First-principles data

formula  space group  method  result
triclinic AlAs₂CsSe₅  P1  r2SCAN  density 4.09 g cm⁻³; decomposition energy ΔE_d (compound minus competing phases) 10 meV per atom; energy of cohesion 3.21 eV atom⁻¹
orthorhombic InIrYb  Pnma  r2SCAN  density 12.62 g cm⁻³; decomposition energy ΔE_d (compound minus competing phases) -1 meV per atom; energy of cohesion 4.53 eV atom⁻¹; DOS at E_F 0.94 per eV per atom